Simulation summary

r2SCAN+SOC gives a substitutional mercury impurity at the gallium site (4-fold site) in ScIr2Ga7 (No. 69) (1 out of 21) a density of states within about 0.4 eV of the Fermi level of 0.402 states/eV per atom. WC gives the neutral rhodium vacancy in Rh2Ga5 (No. 2) (28 atoms/cell) a density of states within about 0.4 eV of the Fermi level of 0.269 states/eV per atom. LDA predicts that a substitutional antimony impurity at the tellurium site (site 2 of 2) in ordered PtS0.5SeTe0.5 (No. 8) (16.7% Sb substitution) has a density of states within about 0.4 eV of the Fermi level of 0.246 states/eV per atom. BEEF-vdW gives Na substituting for Ca in SrCaPd4Sn2 (P-6m2) (1 in 4) a density of states within about 0.4 eV of the Fermi level of 0.497 states/eV per atom. rVV10 gives Ta5CdS12 (P31m) (middle pair) a density of states within about 0.4 eV of the Fermi level of 0.364 states/eV per atom. r2SCAN+SOC predicts that a nanosheet of Cu2TiTe3 has a density of states within about 0.4 eV of the Fermi level of 0.256 states/eV per atom. r2SCAN predicts that a neutral titanium-on-copper antisite (9-fold site) in MgTiCu4 (No. 123) (24 atoms/cell) has a density of states within about 0.4 eV of the Fermi level of 0.526 states/eV per atom, a spin polarisation near the Fermi level of 17.03 % and a largest spin moment on one atom of 1.127 μB. optB88-vdW predicts that Hf3Se (Cmcm) has a density of states within about 0.4 eV of the Fermi level of 0.655 states/eV per atom. r2SCAN predicts that SnGe2Si4 (No. 1) has a density of states within about 0.4 eV of the Fermi level of 0.083 states/eV per atom. r2SCAN gives the neutral lanthanum vacancy in LaZrTaN3 (No. 11) (24 atoms/cell) a density of states within about 0.4 eV of the Fermi level of 0.326 states/eV per atom. PBEsol gives a substitutional indium impurity at the palladium site (next to 8 Zr) in ordered Hf0.5Zr1.5Pd (No. 99) (1 out of 8) a density of states within about 0.4 eV of the Fermi level of 0.731 states/eV per atom. PBEsol predicts that a substitutional chlorine impurity at the nitrogen site in ordered Ti2Sn0.5Si0.5N (No. 187) (1 out of 8) has a density of states within about 0.4 eV of the Fermi level of 0.623 states/eV per atom.